Computed values

* borosilicate glass with an atomic ratio B:Si = 4:15 (modeled as Si30B8O72), reaction B-O + HCl → B-Cl + H-O of one molecule with one B-O bond, lowest found in a search over such bonds: r2SCAN+rVV10 (remark: this method missed its lab check on reaction energies; the glass is a bond-switching model) overall reaction energy from the free gas molecule and guest-free glass to the product (negative if downhill) -0.41 eV
* wurtzite ZnS with Cd on 33.3% of the cation sites, stress-free, one quasi-random Zn32Cd16S48 cell, single domain: DFT-LDA (remark: not checked against measurements) piezoelectric coefficient e33 0.30 C/m², piezoelectric coefficient e31 -0.21 C/m², piezoelectric coefficient e15 -0.14 C/m², effective piezoelectric stress coefficient e31,f of a clamped film -0.32 C/m²
* m-ZrO2, hydrogen-calcium pair (H_i–Ca_Zr), in its lowest form at each charge: HSE06 hybrid DFT (remark: not checked against measurements) relaxation volume ΔV_rel of the -1 charge state, Fermi energy at the valence band edge 7.6 Å3, relaxation volume for q = -1, EF at the CBM 8.2 Å3, ∂E^f/∂ε_biax, (001) plane, tensile ε > 0, q = -1, EF = VBM -185 meV/%, dE_f/dε (uniaxial stress ∥ [100], tensile ε > 0, q = -1, EF = E_VBM) -103 meV/%
* Ge–O bond-breaking reaction Ge(OH)3-OSiH3 + F⁻ in water (SiGe oxide cluster model), 6 further explicit waters, etchant at 1 mol/L, associative path: r2SCAN-D4/SMD//B3LYP-D4 (remark: this method missed its lab check; the change with temperature is unreliable) log10 of the pseudo-first-order Eyring rate constant per bond in s⁻¹ at 80 °C and 1 mol/L etchant 5.4
* amorphous oxide of In and Ga in the atomic ratio 2:1, O atom (bonded to 3 In and 1 Ga at 1.93 to 2.27 Å), defect-free, quenched sample 8: HSE06 on r2SCAN geometries (remark: such values missed their lab check; a learned potential made the glass) C_Q(¹⁷O) -2.37 MHz
* vacant arsenic site near the boundary between the HfO2 overlayer and gallium-terminated GaAs(001), 4.7 Å into the GaAs from interface 1, the upper cation-terminated (001) face of GaAs against HfO2, at a site bonded to 4 Ga: HSE06 hybrid DFT (remark: one site in one model; a metastable level; this method missed its lab check; includes rebonding) position of the vertical +1 → 0 level above the top of the valence band of GaAs 1.18 eV, E_rel (q: +1 → 0, after the vertical transition) 0.48 eV, position of the vertical 0 → +1 level above the top of the valence band of GaAs 0.25 eV, E_rel (q: 0 → +1, after the vertical transition) 0.45 eV, mass-weighted distortion ΔQ (+1/0) 5.9 amu^½ Å
* the reaction HCHO* → CH2* + O* on Ru(0001) precovered with 1.3 dmbd per nm², 1.59 nm² cell, dmbd: 2,3-dimethylbutadiene: r2SCAN+rVV10//rev-vdW-DF2 (remark: not checked against measurements) ΔEr (each adsorbed species calculated separately) -1.24 eV
* amorphous In-Ga-Zn-O (In:Ga:Zn = 1:4:1), O atom (bonded to 1 In and 2 Ga; 2.00 Å from the defect) at an O vacancy (charge +2; the missing O was bonded to 3 Ga; nearest metals Ga at 1.7 Å, Ga at 2.3 Å, Ga at 2.3 Å, Ga at 3.4 Å and Ga at 3.6 Å): r2SCAN meta-GGA (remark: not checked against measurements; a learned potential made the glass; without the cell's charged background, about 0.2 eV higher per unit of positive charge; with the core hole its sign may differ) ΔEB(O 1s, initial state) with respect to the pristine-film O average 0.23 eV, ΔEB(O 1s, initial state) with respect to the same site in the defect-free cell 0.58 eV